With PBE0-D3(BJ)//ωB97X-D3(BJ), we obtain for gaseous AlF3(thf) (name: trifluoro(tetrahydrofuran)aluminium) (remark: not checked against measurements) a vertical ionization potential of 11.54 eV, an adiabatic ionisation energy (cation relaxes to weakly associated fragments) of 10.39 eV, an electron affinity (adiabatic, anion rearranged) of 1.19 eV and a VDE of the rearranged anion of 4.20 eV. With r2SCAN-D4//ωB97X-D3(BJ), we obtain for gaseous OsF (name: osmium monofluoride) (remark: not checked against measurements; includes a large, rough spin-orbit shift) a vertical ionization potential of 8.99 eV, an adiabatic IE of 8.97 eV, an electron affinity at the fixed neutral geometry of 1.41 eV and an adiabatic electron affinity EA_ad of 1.61 eV.